[r²SCAN+rVV10] MgIn2P4 in I-42d: magnetic moment = 0.00 μ_B/atom